Computed values

a-InGaZnO (In:Ga:Zn = 2:1:2), In atom (neighbours O at 2.05, 2.16, 2.16, 2.18 and 2.39 Å; nearest metal Zn at 3.05 Å; 2.12 Å from the defect) at an O vacancy (charge +1; the missing O was bonded to 2 In and 1 Ga; nearest metals In at 1.7 Å, In at 2.1 Å, Ga at 2.1 Å, Ga at 3.2 Å and Zn at 3.4 Å) / r²SCAN (remark: a learned potential made the glass; it may ionize in a larger cell; this form is never the stable one in HSE06) / integrated s spin density within the atom's PAW sphere: 0.027 electrons / p-orbital spin population in the atom's PAW sphere: 0.028 electrons / spin-up minus spin-down d occupation in the atom's PAW sphere: 0.012 electrons
clean NiSi(010) surface (indexed in Pnma with b as the shortest axis), C atom (bonded to 3 H and Al, and to Ni of the surface) of intact adsorbed AlMe2Cl, surface coverage 0.89 nm⁻² / RPBE ΔSCF on r2SCAN+rVV10 geometries (remark: not checked against measurements; the thin slab distorts; the surface is metastable, as it has a lower form; at best metastable, as a reacted form is lower) / C 1s binding energy shift relative to C bonded to 3 H and Al in gas-phase AlMe2Cl, with the work function of the adsorbate-free surface added: -1.70 eV
amorphous Ta₂O₅ with 4.7 OH/nm², functionalized by O-H* + MoO₂Cl₂ → O-MoO₂Cl* + HCl, reaction MoO2Cl* + H2 → MoHO2* + HCl, 1.27 nm² of surface per supercell / r2SCAN+rVV10 (remark: one patch of a glass that a learned potential made; the precursor's own reaction is doubtful; the reference surface relaxed to a lower form; the slab has a lower form) / Bader charge of the reacting Mo atom at the transition state: 2.58 e / Bader charge of the reacting Cl atom at the transition state: -0.53 e
slab model of the orthorhombic Pca21 HfO₂ (001) surface (free-standing, 3 cation layers), polar c axis, OH⁻ groups added to the positive face and H⁺ ions to the negative face, 1 of each per 26 Å² surface cell / one-shot HSE06 on r2SCAN+rVV10 orbitals and geometries (remark: not checked against measurements) / surface energy σ (mean of both faces, relative to the crystal and free H2O at 0 K): 1.27 J m⁻² / ΔE vs. bulk m-phase (P21/c) and free H₂O at 0 K: 761.7 meV per cation / bulk energy of the parent phase with respect to monoclinic P21/c bulk: 71.9 meV per cation / H₂O uptake energy of the bare film, normalised to the number of charge pairs placed on its faces (negative if favourable): -3.305 eV
Al_4 cluster on monolayer WS₂, most favorable adsorption geometry found, cluster unreacted with the surface / HSE06+D3(BJ)//r2SCAN+rVV10 (remark: the same calculation in r2SCAN+rVV10 missed its lab check) / E_bind per atom, free-atom reference (positive = stable): 2.12 eV / energy cost of dividing into two surface-bound clusters with 2 and 2 atoms: 2.11 eV
Os (space group P63/mmc), slip by 1/3[2-1-10] on (0001) / PBEsol on r2SCAN geometries (remark: not checked against measurements) / γus (normal and lateral relaxation): 1349 mJ/m²
amorphous Ga-Zn mixed oxide with a molar Ga-to-Zn ratio of 1:1, O atom (bonded to 1 Ga and 2 Zn; 3.70 Å from the defect) at interstitial H (charge -1; as H on metal; nearest metals Zn at 1.7 Å, Zn at 1.8 Å, Ga at 2.5 Å, Zn at 3.1 Å and Ga at 3.3 Å) / r²SCAN (remark: not checked against measurements; a learned potential made the glass; usually not the lowest form at this charge; without the cell's charged background, about 0.2 eV higher per unit of positive charge; with the core hole its sign may differ) / initial-state oxygen 1s core-electron binding energy minus its mean value in the film without defects: -0.36 eV / initial-state O 1s core-level binding energy shift relative to the same atom in the defect-free structure: -0.05 eV
BCl₃* → BCl₂* + Cl* on Co(0001) / RPBE//rev-vdW-DF2 / barrier height from the adsorbed reactant to the transition state: 0.08 eV / ETS relative to the gas-phase reactant: 0.14 eV
bare W(110), aniline adsorbed, 1.13 nm² cell / transition-state theory on r2SCAN+rVV10 / Arrhenius parameter Ea of molecular desorption at 250 °C: 3.70 eV / log10 of the attempt frequency for molecular desorption in s⁻¹ at 250 °C: 19.5 / log10 of the first-order rate constant for molecular desorption in s⁻¹ at 150 °C: -24.6 / log10 of the first-order rate constant for molecular desorption in s⁻¹ at 250 °C: -16.1 / log10 of the first-order rate constant for molecular desorption in s⁻¹ at 350 °C: -10.4 / log10 of the first-order rate constant for molecular desorption in s⁻¹ at 450 °C: -6.3
the reaction Ru(Me-amd)2(CO)2* + H* → Ru(Me-amd)(CO)2* + HMe-amd* on Ru(0001), HMe-amd: N,N'-dimethylacetamidine, Me-amd: N,N'-dimethylacetamidinate / rev-vdW-DF2 (remark: this method missed its lab check; the saddle is only one stage's, and another may be higher; DFT didn't follow the whole path) / barrier height from the separately adsorbed reactants: 0.79 eV
hydroxyl-covered MgO(111) bearing 13.1 bridge-bonded OH per nm², Cl atom (bonded to Si; one of 2 alike) of intact adsorbed SiCl4, surface coverage 1.09 nm⁻² / r2SCAN ΔSCF on r2SCAN+rVV10 geometries (remark: its lab check passed, but had no case like this; a bond of the surface opens) / chlorine 2p3/2 ionisation energy referred to the adsorbate-free surface's vacuum level after calibration against a single measured line: 202.28 eV
amorphous In-Ga-Zn oxide (In:Ga:Zn = 2:3:1), O atom (bonded to 1 In and 2 Ga; 2.84 Å from the defect) at an O vacancy holding one H (charge +1; as H on metal; the missing O was bonded to 2 In, 1 Ga and 1 Zn; nearest metals Ga at 1.8 Å, In at 2.1 Å, Zn at 2.5 Å, In at 2.5 Å and In at 3.6 Å) / HSE06 on r2SCAN geometries (remark: such values missed their lab check; a learned potential made the glass) / ¹⁷O NMR quadrupolar coupling parameter C_Q: 5.17 MHz